{"formula": "Ti2SiTe6(010)", "sg": "C2/m, No. 12", "case": "film 5.4 angstroms in thickness", "xc": "revPBE", "remark": "doubtful: it includes the strain energy of another functional's geometry", "surface energy per unit area [J/m2]": 0.4}